[r2SCAN] cadmium tin selenide CdSn3Se4 (space group R-3m), neutral antisite cadmium on the tin sublattice (Cd_Sn) (site 2 of 2), supercell of 32 atoms: average displacement of first-nearest-neighbor atoms away from the defect site = -0.091 Å, maximum host-atom displacement Δr_max = 0.091 Å
[r2SCAN] intermetallic Y2IrIn (space group P4/mmm), neutral antisite yttrium on the iridium sublattice (Y_Ir), supercell of 32 atoms: average displacement of first-nearest-neighbor atoms away from the defect site = 0.218 Å, maximum host-atom displacement Δr_max = 0.246 Å
[PBEsol] intermetallic MnAuZn2 (space group I-4m2), neutral antisite zinc on the manganese sublattice (Zn_Mn), supercell of 32 atoms: average displacement of first-nearest-neighbor atoms away from the defect site = 0.008 Å, maximum host-atom displacement Δr_max = 0.024 Å
[HSE06] Al2S2Se (space group I41md), neutral antisite selenium on the sulfur sublattice (Se_S), supercell of 40 atoms: average displacement of first-nearest-neighbor atoms away from the defect site = 0.031 Å, maximum host-atom displacement Δr_max = 0.049 Å
[r2SCAN] titanium indium nitride Ti3InN2 (space group P63/mmc), neutral titanium vacancy defect (v_Ti) (3-fold site), supercell of 48 atoms: average displacement of first-nearest-neighbor atoms away from the defect site = 0.059 Å, maximum host-atom displacement Δr_max = 0.095 Å
[HSE06+D3] Al3B5N5P3 (space group P1), neutral antisite phosphorus on the aluminum sublattice (P_Al) (site 3 of 3), supercell of 32 atoms: average displacement of first-nearest-neighbor atoms away from the defect site = 0.182 Å, maximum host-atom displacement Δr_max = 0.477 Å
[r2SCAN] intermetallic ScPt2Zn3 (space group P6/mmm), neutral antisite zinc on the platinum sublattice (Zn_Pt), supercell of 36 atoms: average displacement of first-nearest-neighbor atoms away from the defect site = 0.053 Å, maximum host-atom displacement Δr_max = 0.200 Å
[r2SCAN+D3(BJ)] indium gallium selenide In5GaSe6 (space group P3m1), neutral indium vacancy defect (v_In) (site 2 of 5), supercell of 36 atoms: average displacement of first-nearest-neighbor atoms away from the defect site = -0.773 Å, maximum host-atom displacement Δr_max = 1.367 Å
[PBEsol] intermetallic In5Sn (space group R32), neutral tin vacancy defect (v_Sn), supercell of 24 atoms: average displacement of first-nearest-neighbor atoms away from the defect site = -0.071 Å, maximum host-atom displacement Δr_max = 0.090 Å
[r2SCAN+rVV10] tungsten molybdenum vanadium selenide W2MoVSe8 (space group Pmm2), neutral tungsten vacancy defect (Va_W) (site 1 of 2), supercell of 24 atoms: average displacement of first-nearest-neighbor atoms away from the defect site = 0.007 Å, maximum host-atom displacement Δr_max = 0.090 Å
[r2SCAN] intermetallic AuCu5Sn4 (space group P1), neutral copper vacancy defect (v_Cu) (next to 4 Cu and 6 Sn), supercell of 30 atoms: average displacement of first-nearest-neighbor atoms away from the defect site = -0.014 Å, maximum host-atom displacement Δr_max = 0.394 Å
[r2SCAN] Ga2Cu2SeTe3 (space group C2), neutral selenium vacancy defect (v_Se), supercell of 32 atoms: average displacement of first-nearest-neighbor atoms away from the defect site = 0.105 Å, maximum host-atom displacement Δr_max = 0.732 Å
[PBEsol] yttrium copper phosphide YCu3P2 (space group P-1), neutral phosphorus vacancy defect (v_P) (5-fold site), supercell of 24 atoms: average displacement of first-nearest-neighbor atoms away from the defect site = -0.113 Å, maximum host-atom displacement Δr_max = 0.229 Å
[r2SCAN] intermetallic Hf5Co4Pd (space group P4/mmm), neutral antisite palladium on the hafnium sublattice (Pd_Hf) (site 1 of 3), supercell of 40 atoms: average displacement of first-nearest-neighbor atoms away from the defect site = 0.083 Å, maximum host-atom displacement Δr_max = 0.228 Å
[r2SCAN] intermetallic V6RhCo (space group Pm-3), neutral cobalt vacancy defect (Va_Co), supercell of 32 atoms: average displacement of first-nearest-neighbor atoms away from the defect site = 0.032 Å, maximum host-atom displacement Δr_max = 0.035 Å
[r2SCAN] intermetallic Y3Rh2AgIn3 (space group P31m), neutral indium vacancy defect (v_In), supercell of 27 atoms: average displacement of first-nearest-neighbor atoms away from the defect site = -0.633 Å, maximum host-atom displacement Δr_max = 2.473 Å
[r2SCAN] GaIn7P2As6 (space group Pmm2), neutral antisite gallium on the arsenic sublattice (Ga_As) (site 2 of 4), supercell of 32 atoms: average displacement of first-nearest-neighbor atoms away from the defect site = 0.005 Å, maximum host-atom displacement Δr_max = 0.037 Å
[PBEsol] tin silicide SnSi11 (space group Pm), neutral silicon vacancy defect (v_Si) (site 7 of 11), supercell of 24 atoms: average displacement of first-nearest-neighbor atoms away from the defect site = -0.583 Å, maximum host-atom displacement Δr_max = 2.100 Å
[r2SCAN] Cd2Zn4S3Se3 (space group P3m1), neutral Zn vacancy (site 4 of 4), 48-atom cell: average displacement of first-nearest-neighbor atoms away from the defect site = -0.045 Å, maximum host-atom displacement Δr_max = 0.252 Å
[HSE06] lead titanium oxide PbTi2O5 (space group Pmmn), neutral lead vacancy defect (v_Pb), supercell of 32 atoms: average displacement of first-nearest-neighbor atoms away from the defect site = 0.122 Å, maximum host-atom displacement Δr_max = 0.478 Å
[r2SCAN] intermetallic Ag2Cu7Al3 (space group Imm2), neutral antisite silver on the aluminum sublattice (Ag_Al) (next to 2 Ag and 10 Cu), supercell of 36 atoms: average displacement of first-nearest-neighbor atoms away from the defect site = 0.045 Å, maximum host-atom displacement Δr_max = 0.071 Å
[r2SCAN] intermetallic Ca2AgAl7 (space group P4mm), neutral aluminum vacancy defect (v_Al) (site 4 of 5), supercell of 40 atoms: average displacement of first-nearest-neighbor atoms away from the defect site = -0.030 Å, maximum host-atom displacement Δr_max = 0.261 Å
[r2SCAN] intermetallic Y5Ir2In4 (space group Pbam), neutral antisite indium on the iridium sublattice (In_Ir), supercell of 44 atoms: average displacement of first-nearest-neighbor atoms away from the defect site = 0.146 Å, maximum host-atom displacement Δr_max = 0.193 Å
[r2SCAN] intermetallic MgYIr4 (space group F-43m), neutral antisite magnesium on the iridium sublattice (Mg_Ir), supercell of 24 atoms: average displacement of first-nearest-neighbor atoms away from the defect site = 0.040 Å, maximum host-atom displacement Δr_max = 0.095 Å